ωB97M-V//r2SCAN+rVV10 run on CH3F adsorbed on amorphous SiO2 with 4.1 OH per nm², coverage 0.69 per nm², intact (remark: the same calculation in r2SCAN+rVV10 missed its lab check; one small patch, and a learned potential made the glass; the surface is metastable, as it has a lower form) finished: adsorbate binding energy E_b (more negative = stronger binding) = -0.52 eV
RPBE-D3//r2SCAN+rVV10 run on Br adatom on H-terminated Si(100)(2×1), both atoms of each dimer bearing one H, 0.85/nm² coverage (remark: not checked against measurements; a bond of the surface opens) finished: adsorbate binding energy E_b (more negative = stronger binding) = -1.42 eV, adsorption energy referenced to half a gas-phase Br2 molecule = -0.30 eV